{"formula": "CdRb2K2P2", "sg": "R3m", "xc": "PBEsol+D3(BJ)", "V/N [Å³/atom]": 34.9}
{"formula": "CuGe4", "sg": "P3_121", "xc": "r2SCAN meta-GGA", "V/N [Å³/atom]": 18.0}
{"formula": "Mg3PdAl", "sg": "Pmmn", "xc": "PET-MAD-S 1.6 (machine-learned potential)", "V/N [Å³/atom]": 19.1}
{"formula": "barium orthogermanate", "sg": "P2_1/m", "xc": "rigid-ion Morse (force field)", "V/N [Å³/atom]": 18.3}
{"formula": "HgMgTe2", "sg": "I-42d", "xc": "PET-OMAD-S (machine-learned potential)", "V/N [Å³/atom]": 34.0}
{"formula": "CuPtLa2Mg4", "sg": "Amm2", "xc": "DFT (PBEsol)", "V/N [Å³/atom]": 22.7}
{"formula": "ZrTi3PdAu", "sg": "I4/mmm", "xc": "DFT (PBEsol)", "V/N [Å³/atom]": 17.0}
{"formula": "Pd4Ag3", "sg": "Immm", "xc": "r²SCAN+SOC", "V/N [Å³/atom]": 15.8}